First-principles data

Q: What does scalar-relativistic LDA give for an isolated pair of neutral Si and Sn atoms (lowest electronic state found, relative to the separate atoms) (remark: not checked against measurements)?
A: The interaction potential at an internuclear distance of 1.3 Å is 28.97 eV, the interaction potential at an internuclear distance of 1.4 Å is 18.46 eV, the interaction potential at an internuclear distance of 1.5 Å is 11.23 eV, the interaction potential at an internuclear distance of 1.6 Å is 6.219 eV, the interaction potential at an internuclear distance of 1.8 Å is 0.459 eV and the interaction potential at an internuclear distance of 2 Å is -1.967 eV.

Q: What does RPBE give for Al at the coincidence interface of Ru(0001) with β-Si3N4(0001) (one solute atom per 1.58 nm², matched at 25:3 surface cells, rotated by 30°, Si3N4 strained by 2.6% and 2.6%) (remark: the same calculation in r2SCAN missed its lab check; an idealized interface, with no sites tried inside the Si3N4; includes a transfer of charge that parted faces wouldn't have)?
A: The ΔW$_{sep}$ per solute atom (Rice-Wang), solute on the Si$_{3}$N$_{4}$ fracture surface, negative for embrittlement is 1.73 eV.

Q: What does rev-vdW-DF2 give for Al(CH$_{3}$CH(CH$_{2}$)CH$_{3}$)I* decomposition to AlI* and CH$_{3}$CH(CH$_{2}$)CH$_{3}$* on the Al termination of Al$_{3}$Ta(110) (remark: this method puts whole depositions too far uphill; the surface itself rearranges)?
A: The reaction energy for separately adsorbed reactants and products is 0.58 eV.

Task: estimate the r2SCAN+rVV10 result for hydroxylated rutile SnO2(110), with 4.7 terminal OH and 4.7 bridging OH per nm², after adsorbing 1.6 HCl per nm² (1.29 nm² cell) (remark: sensitive to the slab's thickness).
Answer: total number of ruptured back bonds in the cell 0.0

Task: estimate the one-shot HSE06 on r2SCAN+rVV10 orbitals and geometries result for a free-standing HfO$_{2}$ slab (parent phase: antipolar orthorhombic Pbca, orientation: (010), cation layers: 6) (clean surfaces, biaxial strain ε = -1.5%, indices of the 10.0 × 5.2 × 5.0 Å bulk cell) (remark: not checked against measurements; the k-mesh can miss a band edge).
Answer: average bulk-based EA of the two surfaces 3.01 eV

Q: What does ωB97M-V//ωB97X-D3(BJ) give for the gas-phase dissociative ionization e⁻ + GaMe2Ph → GaMePh + CH3⁺ + 2 e⁻ (remark: not checked against measurements)?
A: The thermochemical threshold E$_{th}$(0 K) is 13.03 eV.

Task: estimate the r2SCAN on r2SCAN+rVV10 geometries result for a self-supporting (101)-cut sheet of tetragonal anatase (I41/amd) TiO$_{2}$ made up of 4 layers of cations (2×1 cell, with 2 × (O replaced by 2 F) on each face per 39 Å² cell) (remark: not checked against measurements).
Answer: surface energy per unit area (mean of both faces, relative to the crystal and free HF and H2O at 0 K) -0.59 J/m^2, total-energy change per oxygen atom of the bare film replaced by 2 F, with uptake of HF and release of H$_{2}$O (exothermic if negative) -1.522 eV and unsigned vacuum potential jump ΔV$_{vac}$ between opposite faces 0.00 eV

Q: What does r2SCAN+rVV10 give for the reaction Si-H + H2O → Si-OH + H2 of one molecule with one Si-H bond in Si-rich hydrogenated amorphous silicon nitride (a-SiN:H, 13 at.% H, Si$_{52}$N$_{56}$H$_{16}$ supercell) (at one 1.49 Å bond picked for a low transition state and for a low product, with the attacked Si bonded to 2 H and 2 N, and the leaving H to 1 Si) (remark: barely checked against measurements; the glass is a bond-switching model; probably about 0.2 eV too low, to judge by coupled cluster on molecules)?
A: The energy of the transition state with respect to the separated reactants (free molecule and glass) is 0.88 eV and the E$_{TS}$ − E(lowest state of the molecule beside the bond) is 1.40 eV.

Q: What does optB88-vdW//rev-vdW-DF2 give for CH$_{4}$ adsorbed on CsCl-type RuSi(110) with Ru/Si termination (remark: the same calculation in rev-vdW-DF2 missed its lab check on binding energies)?
A: The Gibbs adsorption energy within the harmonic approximation at 200 °C and 10 Pa is 0.63 eV, the Gibbs adsorption energy within the harmonic approximation at 300 °C and 10 Pa is 0.78 eV and the Gibbs adsorption energy within the harmonic approximation at 400 °C and 10 Pa is 0.93 eV.

Q: What does rev-vdW-DF2 give for the bond scission of adsorbed AlCl$_{2}$ that gives AlCl* and Cl* on nickel (111)?
A: The d$_{TS}$(Al-Cl), breaking bond is 2.40 angstrom, the rigid-slab imaginary frequency at the first-order saddle point, given as a positive number is 39 cm⁻¹, the total net Bader charge of the adsorbed species in the TS geometry is 0.50 e and the zero-point vibrational energy correction to the forward reaction barrier is -0.01 eV.

Q: What does transition-state theory on r2SCAN+rVV10 give for an isolated Co adatom on Mo(110) whose top layer contains Sn at a fraction of 1/4 (remark: not checked against measurements; the added element's arrangement is assumed)?
A: The adatom hop rate per path along the easy diffusion direction at 25 °C is 0.0025 s⁻¹, the adatom hop rate per path along the easy diffusion direction at 100 °C is 2.6 s⁻¹, the adatom hop rate per path along the easy diffusion direction at 250 °C is 7500 s⁻¹ and the adatom hop rate per path along the easy diffusion direction at 400 °C is 620000 s⁻¹.

Q: What does r2SCAN+rVV10 give for Gd-doped wurtzite Al$_{0.67}$Sc$_{0.33}$N with Gd on 2.08% of cation sites (relaxed lattice parameters and positions (zero stress), one Al$_{31}$Sc$_{16}$GdN$_{48}$ SQS, no configurational averaging)?
A: The effective coordination number (ECN) of Al is 4.0, the mean bond distance of Al to its bonded neighbours is 1.910 angstrom, the effective coordination number (ECN) of Sc is 4.0, the mean bond distance of Sc to its bonded neighbours is 2.076 angstrom, the effective coordination number (ECN) of Gd is 3.9 and the mean bond distance of Gd to its bonded neighbours is 2.220 angstrom.